Relaxed structures from a DFT study of the etch step *Sr + *OH + HF(g) → *Sr-F + H2O(g) (HF turning OH into H2O, with its F going to Sr; once the site has reacted with 1 HF) on bare tetragonal SrTiO3(001), SrO-ended

They can include metastable forms and reference structures, such as a clean host or a free molecule. Learned potentials proposed many of the starting structures, and made any amorphous part.

A slab (F2O55Sr24Ti16), relaxed in r2SCAN+rVV10 with the first 40 atoms held:
97
Lattice="11.0046 0 0 0 11.0046 0 0 0 25" pbc="T T F"
O 5.495 0.001 6
O 10.998 0.001 6
O 2.754 2.752 6
O 8.257 2.752 6
O 5.495 5.503 6
O 10.998 5.503 6
O 2.754 8.255 6
O 8.257 8.255 6
Sr 2.751 0.003 6.193
Sr 8.253 0.003 6.193
Sr 5.499 2.754 6.193
Sr 11.001 2.754 6.193
Sr 2.751 5.505 6.193
Sr 8.253 5.505 6.193
Sr 5.499 8.256 6.193
Sr 11.001 8.256 6.193
Ti 5.501 0.002 7.918
Ti 11.003 0.002 7.918
Ti 2.749 2.753 7.918
Ti 8.252 2.753 7.918
Ti 5.501 5.505 7.918
Ti 11.003 5.505 7.918
Ti 2.749 8.256 7.918
Ti 8.252 8.256 7.918
O 4.061 1.313 7.957
O 9.564 1.313 7.957
O 1.31 1.441 7.95
O 6.812 1.441 7.95
O 4.188 4.064 7.957
O 9.69 4.064 7.957
O 1.437 4.192 7.951
O 6.939 4.192 7.951
O 4.061 6.816 7.957
O 9.564 6.816 7.957
O 1.31 6.943 7.95
O 6.812 6.943 7.95
O 4.188 9.567 7.957
O 9.69 9.567 7.957
O 1.437 9.694 7.951
O 6.939 9.694 7.951
O 8.283 2.724 9.924
O 2.754 2.761 9.903
Sr 5.507 2.756 9.921
Sr 10.996 2.833 9.93
Sr 2.748 5.516 9.923
O 5.475 5.471 9.891
Sr 8.258 5.489 9.922
O 10.997 5.506 9.911
Sr 0.003 8.191 9.935
O 2.71 8.298 9.925
Sr 5.489 8.259 9.93
O 8.299 8.307 9.922
Sr 2.831 11.001 9.918
O 5.505 11.002 9.912
Sr 8.189 11.002 9.939
O 10.959 10.945 9.958
Ti 0.008 0.017 11.773
O 1.449 1.296 11.805
O 6.933 6.787 11.751
O 4.185 6.944 11.85
Ti 5.521 0.001 11.949
O 6.951 1.303 11.888
O 4.199 1.443 11.873
Ti 2.752 2.768 11.894
O 6.813 4.049 11.861
O 1.311 4.067 11.873
O 4.059 4.188 11.87
O 9.57 4.191 11.889
Ti 5.501 5.517 11.879
O 1.452 6.806 11.867
O 9.705 6.96 11.894
Ti 8.234 8.25 11.94
O 6.804 9.56 11.879
O 4.051 9.703 11.888
O 9.732 1.429 11.97
Ti 8.252 2.739 11.954
Ti 10.995 5.54 11.955
Ti 2.723 8.264 11.967
O 1.272 9.585 12.026
O 9.58 9.729 12.106
Sr 2.801 0.057 13.643
Sr 5.498 2.774 13.636
Sr 2.762 5.517 13.64
Sr 8.193 5.494 13.643
Sr 0.03 2.823 13.658
Sr 5.484 8.222 13.657
O 5.493 0.012 13.846
O 2.74 2.739 13.812
O 8.222 2.777 13.845
O 0.016 5.496 13.846
O 5.512 5.513 13.8
O 8.055 8.047 13.769
O 2.806 8.201 13.846
F 0.3 0.322 13.937
Sr 10.858 8.308 13.857
Sr 8.251 10.947 13.857
F 9.676 9.744 15.331
